DFT results

TPSS gives Al6PAs2Sb3 [Pm] (remark: doubtful: it includes the strain energy of another functional's geometry) a heat of formation of -0.3 eV atom⁻¹.
GGA-PBE gives Ag1 Al1 (001) [I4₁/amd] (12.5 Å thick) a WF of 4.5 eV.
GGA-PBE gives Zn substituting for Ni in Co2 Fe1 Ni1 [P4/mmm] (12.5% Zn doping) an a of 3.540 angstrom, a unit-cell edge length c of 3.560 angstrom, an average distance from the dopant site to its 12 nearest neighbors of 2.534 angstrom and a relative variation of the volume per atom of 0.688 %.
GGA-PBEsol gives Cs1 I3 (010) [Pnma] (10.2 Å thick) a conduction band minimum below the vacuum level of 3.8 eV.
GGA-PBE predicts that CuPt-ordered In₀.₅Ga₀.₅Sb (11-20) (8.9 Å thick) (remark: doubtful: it includes the strain energy of another functional's geometry) has a surface energy of 0.3 J m-2.
optB88-vdW predicts that Sb substituting for Se in SnGe2SeTe2 [P3m1] (1 in 4) (remark: doubtful: it includes the strain energy of another functional's geometry) has a ΔE_sub of 1.4 eV.
PET-OMAD-S (machine-learned potential) predicts that Al2 Ga1 In1 N6 Sc2 [C2] has a heat of formation of -1.1 eV atom⁻¹.
SevenNet-l3i5 (machine-learned potential) predicts that Si substituting for Al (site 1 of 2) in ordered In₀.₅Al₀.₅BP₂ [Amm2] (1-in-4 replacement) (remark: doubtful: it relaxed to a cell whose proportions differ from the given one's by over 8%) has a ΔE_sub of 0.7 eV.
PBE+D3 gives F substituting for O (4-fold site) in ordered Sn₀.₅Si₀.₅O₂ [Cmmm] (1-in-16 replacement) (remark: doubtful: it includes the strain energy of another functional's geometry) a ΔE_sub of -0.4 eV.
GGA-PBEsol gives ordered Mg₀.₇₅Cd₀.₂₅O [P3m1] a hole conductivity effective mass (directional harmonic mean) of 1.147 m_e, a Voigt–Reuss–Hill shear modulus of 35.83 GPa, a Young's modulus E in the Hill approximation of 97.34 GPa, a Γ-point frequency of the computational cell's topmost phonon branch of 627.1 cm^-1, a VRH Poisson's ratio of 0.358 and an isotropic aggregate V_P of 6.366 km/s.
r²SCAN predicts that the (010) surface of AgTlTe [Pnma] (9.9 Å film) has a valence band maximum below the vacuum level of 4.9 eV.
GGA-PBEsol predicts that O5 Ta1 V1 (010) [P2₁/m] (7.4 Å thick) has a valence band maximum below the vacuum level of 6.6 eV.
GGA-PBEsol predicts that neutral antisite Mg on the Si sublattice in Mg2 Si1 [Fm-3m] (supercell of 24 atoms) has a calculated HOMO-LUMO gap of 0.000 eV.
HSE06 gives the (001) surface of rutile-type CaBr2 [P42/mnm] (11.0 Å film) a calculated band-gap energy of 5.2 eV.
GGA-PBEsol predicts that AuAg3 [Pmmn] has an electronic density of states near the Fermi level (within about 0.2 eV) of 0.242 states/eV per atom.
r²SCAN predicts that Sn substituting for Hf in C1 Hf2 N1 [R-3m] (25% Sn doping) has an electronic density of states near the Fermi level (within about 0.4 eV) of 0.045 states/eV per atom.